Simulation summary

Crystal; Case; Method; Remark; Result
(101) surface of α-cristobalite SiO2 with a single-silanol density of 4.9 nm⁻²; "C atom (in C4H8O; bonded to 2 H and 2 C; one of 2 alike) of reacted butanal (turned into C4H9O2 (with OH from the slab, on Si)), coverage 0.61 per nm²"; PBEsol ΔSCF on r2SCAN+rVV10 geometries; "not checked against measurements; other products may be lower"; core-level C 1s binding-energy shift (relative to C bonded to 2 H and 2 C in gaseous butanal, 1.52 and 1.52 Å from its heavy neighbours) -0.79 eV
bare Ru(0001) surface; "C atom (in C12H13Ru; bonded to 2 C and Ru, and to Ru of the surface) of reacted (benzene)(1,3-cyclohexadiene)ruthenium (split into C12H13Ru (on Ru) and H (on Ru)), coverage 0.99 per nm²"; RPBE ΔSCF on r2SCAN+rVV10 geometries; "not checked against measurements; other products may be lower"; core-level C 1s binding-energy shift (relative to C bonded to H, 2 C and Ru in gaseous Ru(C6H6)(chd), 1.42, 1.43 and 2.13 Å from its heavy neighbours, after adding the adsorbate-free surface's work function) -0.70 eV
non-crystalline Al2O3 carrying 7.2 fluorine atoms per nm² of surface; "C atom (bonded to 3 H and N; one of 6 alike) of intact adsorbed SiH(NMe2)3, coverage 0.90 per nm²"; PBEsol ΔSCF on r2SCAN+rVV10 geometries; "not checked against measurements; one small patch, and a learned potential made the glass; the surface is metastable, as it has a lower form"; ΔEB(C 1s) relative to gas-phase 3DMAS (C bound to 3 H and N) 0.80 eV